Crystal & Symmetry & Method & Result \\
\hline
Zr3S & I-4 & r2SCAN meta-GGA & Zr–S nearest-neighbor distance 2.67 Å \\
UNp$_5$S$_6$ & C2/m, No. 12 & r2SCAN meta-GGA & Np–S nearest-neighbor distance 2.81 Å; U–S nearest-neighbor distance 2.82 Å \\
La3Ag5 & Fdd2 & r2SCAN meta-GGA & distance between nearest silver atoms 2.82 Å; La–Ag nearest-neighbor distance 3.11 Å \\
KLiSbCl$_6$ & P$\bar{3}$1c, No. 163 & r²SCAN+rVV10 & Sb–Cl nearest-neighbor distance 2.52 Å; Li–Cl nearest-neighbor distance 2.55 Å; K–Cl nearest-neighbor distance 3.08 Å \\
La4AsS2 & Cmcm & r²SCAN+rVV10 & La–S nearest-neighbor distance 2.83 Å; La–As nearest-neighbor distance 3.01 Å \\
La2PdZn3Ge4 & P-4m2 & r2SCAN meta-GGA & Zn–Ge nearest-neighbor distance 2.45 Å; Pd–Ge nearest-neighbor distance 2.57 Å; La–Ge nearest-neighbor distance 3.29 Å \\
Li$_2$PbZrF$_8$ & I$\bar{4}$, No. 82 & r2SCAN meta-GGA & Li–F nearest-neighbor distance 1.90 Å; Zr–F nearest-neighbor distance 2.08 Å; Pb–F nearest-neighbor distance 2.47 Å \\
GeSi$_{64}$ & P$\bar{4}$3m, No. 215 & r2SCAN meta-GGA & distance between nearest silicon atoms 2.34 Å; Ge–Si nearest-neighbor distance 2.50 Å \\
Rb3Rh2O4 & Cmcm & r2SCAN meta-GGA & Rh–O nearest-neighbor distance 1.97 Å; Rb–O nearest-neighbor distance 2.75 Å \\
Zr$_4$Co$_3$Cu & Pmm2, No. 25 & r2SCAN meta-GGA & Co–Cu nearest-neighbor distance 2.60 Å; Zr–Co nearest-neighbor distance 2.61 Å \\
CaRhIn$_4$ & Cmcm, No. 63 & r2SCAN meta-GGA & Rh–In nearest-neighbor distance 2.65 Å; distance between nearest indium atoms 2.99 Å; Ca–In nearest-neighbor distance 3.29 Å \\
Ba2Pt6GaSb & C2/m & r2SCAN meta-GGA & Pt–Ga nearest-neighbor distance 2.54 Å; Pt–Sb nearest-neighbor distance 2.63 Å; Ba–Pt nearest-neighbor distance 3.24 Å \\
Sc$_2$AsTe & R3m, No. 160 & r2SCAN meta-GGA & Sc–As nearest-neighbor distance 2.67 Å; Sc–Te nearest-neighbor distance 2.99 Å \\
SrLa$_2$Bi$_2$ & P4/mbm, No. 127 & r²SCAN+rVV10 & La–Bi nearest-neighbor distance 3.34 Å; Sr–Bi nearest-neighbor distance 3.39 Å \\
CaGa$_2$Al$_2$ & P4/nmm, No. 129 & r2SCAN meta-GGA & Ga–Al nearest-neighbor distance 2.48 Å; Ca–Al nearest-neighbor distance 3.28 Å \\
ScHf$_4$P$_5$ & R$\bar{3}$m, No. 166 & r2SCAN meta-GGA & Hf–P nearest-neighbor distance 2.59 Å; Sc–P nearest-neighbor distance 2.64 Å \\
C$_{14}$H$_{15}$ClN$_4$O & P$\bar{1}$, No. 2 & r²SCAN+rVV10 & H–N nearest-neighbor distance 1.02 Å; C–H nearest-neighbor distance 1.08 Å; C–O nearest-neighbor distance 1.23 Å; C–N nearest-neighbor distance 1.31 Å; distance between nearest carbon atoms 1.39 Å; C–Cl nearest-neighbor distance 1.75 Å \\
Ni9Si2Sb & P4/mmm & r2SCAN meta-GGA & distance between nearest nickel atoms 2.44 Å; Ni–Si nearest-neighbor distance 2.44 Å; Ni–Sb nearest-neighbor distance 2.51 Å \\
SrNi$_2$As$_2$ & P4/nmm, No. 129 & r2SCAN meta-GGA & Ni–As nearest-neighbor distance 2.39 Å; Sr–Ni nearest-neighbor distance 3.19 Å \\
CeRh$_2$Ge$_2$ & I4/mmm, No. 139 & r2SCAN meta-GGA & Rh–Ge nearest-neighbor distance 2.46 Å; Ce–Ge nearest-neighbor distance 3.23 Å \\
Y4Ir3Ge & Pmm2 & r2SCAN meta-GGA & Ir–Ge nearest-neighbor distance 2.57 Å; distance between nearest iridium atoms 2.68 Å; Y–Ir nearest-neighbor distance 2.88 Å \\
Ba$_8$Bi$_4$OF$_2$ & I4/mmm, No. 139 & r²SCAN+rVV10 & Ba–O nearest-neighbor distance 2.61 Å; Ba–F nearest-neighbor distance 2.64 Å; Ba–Bi nearest-neighbor distance 3.54 Å; Bi–F nearest-neighbor distance 3.55 Å \\
Sr$_2$SnSb$_2$ & P4/mbm, No. 127 & r²SCAN+rVV10 & distance between nearest antimony atoms 2.99 Å; Sn–Sb nearest-neighbor distance 3.26 Å; Sr–Sb nearest-neighbor distance 3.30 Å \\
K$_3$Li$_2$HgF$_9$ & P$\bar{3}$m1, No. 164 & r2SCAN meta-GGA & Li–F nearest-neighbor distance 1.86 Å; Hg–F nearest-neighbor distance 2.08 Å; K–F nearest-neighbor distance 2.69 Å \\